Calculated properties

Crystal, Symmetry, Case, Functional, Remark, Result
hexagonal Y6PdIn2, P-62m, "neutral native In interstitial, 27-atom supercell", HSE, -, density of states within about 0.4 eV of the Fermi level 0.726 states/eV per atom
cubic Sr3Nb4O12, Im-3, "substitutional Hf impurity at the Nb site, 1 out of 8", r²SCAN, -, lattice constant a 8.006 Å; mean distance from the doped site to its 6 nearest neighbours 2.071 Å; change in volume per atom 0.462 %
AgCu7, Cmmm, "neutral Ag-on-Cu antisite (site 2 of 3), 32-atom cell", HSE, -, density of states within about 0.4 eV of the Fermi level 0.218 states/eV per atom
trigonal NbSi4C5, P3m1, -, DFT-LDA, -, density of states within about 0.4 eV of the Fermi level 0.242 states/eV per atom
tetragonal CaPd2PAs, I4mm, "(100) surface, 4.2 Å thick layer", r2SCAN+D3(BJ), -, surface energy 1.18 J/m2
orthorhombic ordered Zr0.5Ti0.5PtSi, Pmc21, "(010) surface, 7.4 Å thick layer", GGA-PBEsol, -, density of states within about 0.2 eV of the Fermi level 0.835 states/eV per atom
monoclinic ordered Zr0.5Ti0.5Se2, P2/m, "substitutional Ta impurity at the Ti site, 1 out of 4", rVV10, -, density of states within about 0.4 eV of the Fermi level 0.387 states/eV per atom
trigonal GaAl5P4As2, P3m1, "substitutional Zn impurity at the Al site (site 1 of 5), doped with 5% zinc", GGA-PBEsol, doubtful, net spin moment of the cell 0.423 μB; largest spin moment on one atom 0.042 μB